LAK predicts that BaMnWO6 (P312) (+1% uniaxial strain along [11-20]) has a computed energy gap of 2.4 eV. GW (G0W0 from PBEsol) predicts that WGe (P4/nmm) has a computed energy gap of 0.0 eV.